Within PBEsol, Nb4WMo (P2/m) is found to have a cell parameter a of 4.534 Å, a length of lattice vector b of 4.544 Å, a unit-cell edge length c of 5.366 Å, a density of 10.79 g/cm³, an avg. NN distance r_NN of 2.761 Å and a mean interatomic distance between tungsten and its 8 nearest neighbouring atoms of 2.765 Å. Y₂Si₃ (C2/m, No. 12) was studied in r²SCAN, where its cell parameter a equals 7.145 Å, its length of lattice vector b equals 8.496 Å, its unit-cell edge length c equals 3.908 Å, its density equals 4.383 g/cm³, its avg. NN distance r_NN equals 2.681 Å and its mean interatomic distance between silicon and its 8 nearest neighbouring atoms equals 2.829 Å. Within r²SCAN, Bi substituting for Sn in Mg8SiSn3 (Pm-3m) (1 in 6) is found to have a cell parameter a of 6.678 Å, a doped-site bond distance d_avg, averaged over the 8 nearest neighbours of 3.019 Å and a change in cell volume per atom of 0.991 %. Boron substituting for phosphorus (3-fold site) in Ba₃Cu₄P₄ (P3̄m1, No. 164) (substituted fraction x = 1/12) was studied in r²SCAN, where its cell parameter a equals 4.046 Å, its unit-cell edge length c equals 16.79 Å, its doped-site bond distance d_avg, averaged over the 3 nearest neighbours equals 2.136 Å and its change in cell volume per atom equals -1.266 %. Within r²SCAN, La substituting for Nb in KNbO3 (Pm) (1 in 6) is found to have a cell parameter a of 4.294 Å, a length of lattice vector b of 4.025 Å, a unit-cell edge length c of 4.166 Å, a doped-site bond distance d_avg, averaged over the 6 nearest neighbours of 2.354 Å and a change in cell volume per atom of 10.66 %. Within r²SCAN, Sn2SSe2Te (Imm2) is found to have a cell parameter a of 7.701 Å, a length of lattice vector b of 8.024 Å and a unit-cell edge length c of 10.94 Å. Within PBEsol, cobalt substituting for germanium in A15 Mo₃Ge (with 12.5% cobalt) is found to have a cell parameter a of 4.898 Å, a doped-site bond distance d_avg, averaged over the 12 nearest neighbours of 2.706 Å and a change in cell volume per atom of -0.611 %. LaCN₂F (Cmcm, No. 63) was studied in HSE06, where its cell parameter a equals 3.867 Å, its length of lattice vector b equals 8.766 Å and its unit-cell edge length c equals 7.823 Å. Hg4Zn3Te7 (Cm) was studied in r²SCAN, where its cell parameter a equals 7.797 Å, its length of lattice vector b equals 4.502 Å and its unit-cell edge length c equals 26.00 Å. SrNiSiN (P4/nmm, No. 129) was studied in r²SCAN, where its cell parameter a equals 3.773 Å and its unit-cell edge length c equals 8.702 Å. Within PBEsol, magnesium substituting for indium in In₂Ga₅Sb₇ (P1, No. 1) (substituted fraction x = 1/4) is found to have a cell parameter a of 6.228 Å, a length of lattice vector b of 7.629 Å, a unit-cell edge length c of 9.770 Å, a doped-site bond distance d_avg, averaged over the 4 nearest neighbours of 2.768 Å and a change in cell volume per atom of -0.882 %. Within r²SCAN, YBiSe (P4/nmm) is found to have a cell parameter a of 4.264 Å, a unit-cell edge length c of 8.936 Å, a density of 7.702 g/cm³, an avg. NN distance r_NN of 2.920 Å and a separation of the closest pair of atoms of 2.872 Å. Manganese substituting for nickel in Hf₄NiSi (I422, No. 97) (substituted fraction x = 1/4) was studied in r²SCAN, where its cell parameter a equals 6.420 Å, its unit-cell edge length c equals 5.321 Å, its doped-site bond distance d_avg, averaged over the 10 nearest neighbours equals 2.711 Å and its change in cell volume per atom equals 0.160 %. Within r²SCAN+D3(BJ), RuAg₂O₅ (I4mm, No. 107) is found to have a cell parameter a of 6.011 Å, a unit-cell edge length c of 6.446 Å, a density of 5.658 g/cm³, an avg. NN distance r_NN of 1.892 Å and a mean interatomic distance between silver and its 4 nearest neighbouring atoms of 2.160 Å. Within r²SCAN+D3(BJ), indium substituting for tin (site 2 of 2) in ZrNbSn₂S₈ (Pm, No. 6) (substituted fraction x = 1/8) is found to have a cell parameter a of 6.423 Å, a length of lattice vector b of 3.601 Å, a unit-cell edge length c of 11.74 Å, a doped-site bond distance d_avg, averaged over the 6 nearest neighbours of 2.639 Å and a change in cell volume per atom of -0.124 %. Within r²SCAN, hafnium substituting for titanium in Ti₆Pt₇Al₁₆ (Fm3̄m, No. 225) (substituted fraction x = 1/6) is found to have a cell parameter a of 12.19 Å, a doped-site bond distance d_avg, averaged over the 16 nearest neighbours of 3.057 Å and a change in cell volume per atom of 0.676 %. Cobalt substituting for aluminum (15-fold site) in Fe₃Al₂Si₃ (P1̄, No. 2) (substituted fraction x = 1/8) was studied in r²SCAN, where its cell parameter a equals 4.562 Å, its length of lattice vector b equals 6.273 Å, its unit-cell edge length c equals 7.385 Å, its doped-site bond distance d_avg, averaged over the 15 nearest neighbours equals 2.756 Å and its change in cell volume per atom equals 0.066 %. Within r²SCAN, Ta2Nb3Ru5 (P2/m) is found to have a cell parameter a of 6.927 Å, a length of lattice vector b of 3.072 Å and a unit-cell edge length c of 7.461 Å. thortveitite-type Sc₂Ge₂O₇ (C2/m, No. 12) was studied in r²SCAN, where its cell parameter a equals 6.567 Å, its length of lattice vector b equals 8.701 Å, its unit-cell edge length c equals 4.921 Å and its cell angle beta (conventional cell) equals 102.7 °. Within r²SCAN, molybdenum substituting for tantalum in Mg₄AlTaO₈ (F4̄3m, No. 216) (substituted fraction x = 1/4) is found to have a cell parameter a of 8.357 Å, a doped-site bond distance d_avg, averaged over the 4 nearest neighbours of 1.847 Å and a change in cell volume per atom of -0.153 %. Within r²SCAN, Ru substituting for Mg in MgC2 (P42/mnm) (6.25% Ru) is found to have a cell parameter a of 3.918 Å, a unit-cell edge length c of 4.883 Å, a doped-site bond distance d_avg, averaged over the 2 nearest neighbours of 2.042 Å and a change in cell volume per atom of -1.930 %. Within r²SCAN, SrRh2Bi2 (P21/m) is found to have a cell parameter a of 4.861 Å, a length of lattice vector b of 4.787 Å, a unit-cell edge length c of 10.43 Å, a density of 9.740 g/cm³, an avg. NN distance r_NN of 2.799 Å and a cell angle beta (conventional cell) of 92.08 °. PbSnSe₂ (P1̄, No. 2) was studied in PBEsol, where its cell parameter a equals 4.259 Å, its length of lattice vector b equals 7.385 Å and its unit-cell edge length c equals 11.25 Å. Within r²SCAN, RbCaVCl₆ (P312, No. 149) is found to have a cell parameter a of 6.723 Å and a unit-cell edge length c of 7.132 Å.